Q: What does r2SCAN+rVV10 give for Mg3As2 (Ia-3)?
A: The shear modulus is 31 GPa and the Young's modulus is 77 GPa.

Task: estimate the DFT (r2SCAN) result for lithium orthogermanate (#63).
Answer: shear modulus 54 GPa and Young's modulus 135 GPa

Task: estimate the r2SCAN+rVV10 result for AlAsO3 (R-3).
Answer: shear modulus 38 GPa and Young's modulus 92 GPa

Task: estimate the DFT (r2SCAN) result for LuCuO<sub>2</sub> (#166).
Answer: shear modulus 40 GPa and Young's modulus 110 GPa

Q: What does DFT (r2SCAN) give for TiPtGa (#194)?
A: The shear modulus is 61 GPa and the Young's modulus is 162 GPa.

Task: estimate the DFT (r2SCAN) result for SrMg5 (Pmma).
Answer: shear modulus 13 GPa and Young's modulus 35 GPa

Q: What does DFT (PBEsol) give for Zr<sub>3</sub>GeO<sub>8</sub> (#121)?
A: The shear modulus is 66 GPa and the Young's modulus is 180 GPa.

Task: estimate the DFT (r2SCAN) result for CaZn2F6 (Pbcn).
Answer: shear modulus 36 GPa and Young's modulus 95 GPa

Q: What does DFT (r2SCAN) give for Zr<sub>3</sub>Be<sub>2</sub>B<sub>4</sub> (#12)?
A: The shear modulus is 182 GPa and the Young's modulus is 417 GPa.

Task: estimate the r2SCAN+rVV10 result for Nd4GeS3 (I4/mmm).
Answer: shear modulus 52 GPa and Young's modulus 130 GPa

Q: What does r2SCAN+U give for Ca8CrMo15O32 (C2/m)?
A: The shear modulus is 26 GPa and the Young's modulus is 75 GPa.

Task: estimate the DFT (r2SCAN) result for Cu<sub>8</sub>In<sub>4</sub>Al<sub>4</sub>Te<sub>15</sub>S (#1).
Answer: shear modulus 24 GPa and Young's modulus 63 GPa

Task: estimate the DFT (r2SCAN) result for Pd3AuBi8 (R-3).
Answer: shear modulus 17 GPa and Young's modulus 47 GPa

Task: estimate the r2SCAN+rVV10 result for Cu<sub>3</sub>GaTe<sub>4</sub> (#121).
Answer: shear modulus 15 GPa and Young's modulus 41 GPa

Q: What does r2SCAN+rVV10 give for wolframite-type scandium tantalate?
A: The shear modulus is 79 GPa and the Young's modulus is 209 GPa.

Q: What does r2SCAN+U give for Mg<sub>3</sub>CoV<sub>16</sub>O<sub>36</sub> (#79)?
A: The shear modulus is 36 GPa and the Young's modulus is 93 GPa.

Task: estimate the r2SCAN+rVV10 result for Zr<sub>10</sub>In<sub>3</sub>Sb<sub>3</sub> (#189).
Answer: shear modulus 56 GPa and Young's modulus 144 GPa

Q: What does DFT (r2SCAN) give for Mg<sub>7</sub>In<sub>4</sub> (#12)?
A: The shear modulus is 19 GPa and the Young's modulus is 51 GPa.

Task: estimate the DFT (r2SCAN) result for Pd<sub>13</sub>B<sub>2</sub> (#2).
Answer: shear modulus 42 GPa and Young's modulus 116 GPa

Q: What does DFT (r2SCAN) give for Cs2SrCl4 (I4/mmm)?
A: The shear modulus is 8 GPa and the Young's modulus is 20 GPa.

Q: What does DFT (r2SCAN) give for Mn<sub>3</sub>FeGe<sub>2</sub> (#72)?
A: The shear modulus is 30 GPa and the Young's modulus is 81 GPa.

Task: estimate the DFT (r2SCAN) result for Pu<sub>2</sub>O<sub>2</sub>Te (#139).
Answer: shear modulus 39 GPa and Young's modulus 100 GPa

Task: estimate the DFT (r2SCAN) result for TiRh<sub>5</sub> (#65).
Answer: shear modulus 138 GPa and Young's modulus 352 GPa

Task: estimate the DFT (r2SCAN) result for Sr<sub>2</sub>Ti<sub>6</sub>O<sub>13</sub> (#12).
Answer: shear modulus 64 GPa and Young's modulus 167 GPa